Calculated properties

| formula | system | theory | remark | result |
|---|---|---|---|---|
| vacuum-separated HfO2 (110) slab containing 6 cation planes and constructed from the tetragonal structure (space group P42/nmc) | indexed with a = 3.6 Å, b = 3.6 Å, c = 5.2 Å, clean slab biaxially strained by +3%, symmetry fixed | r2SCAN+rVV10 | not checked against measurements; keeps its phase only while its symmetry is held; the k-mesh can miss a band edge | ionisation energy (mean of both faces) 7.09 eV; electron affinity (mean of both faces) 3.45 eV; theoretical band gap (counting any surface states) 3.64 eV |
| vacuum-separated ZrO2 (112) slab containing 8 cation planes and constructed from the tetragonal structure (space group P42/nmc) | indexed with a = 3.6 Å, b = 3.6 Å, c = 5.2 Å, coverage of 5 H2O per 37 Å² on each surface | r2SCAN+rVV10 | the same calculation in HSE06 missed its lab check; it may have no barrier to the lower form; some molecules are loosely bound and turn easily; sensitive to the arrangement of H; only metastable; the k-mesh can miss a band edge | ionisation energy (from the bulk band edge, mean of both faces) 6.01 eV |
| a free-standing (110) film of 8 cation layers cut from polar orthorhombic (Pca21) Hf0.5Zr0.5O2 | polar axis c, Hf and Zr in alternate planes, with 1 NH3 taken up on each face per 37 Å² cell | one-shot HSE06 on r2SCAN+rVV10 orbitals and geometries | this method missed its lab check; sensitive to the arrangement of H; the k-mesh can miss a band edge | ionisation energy (from the bulk band edge, mean of both faces) 6.95 eV |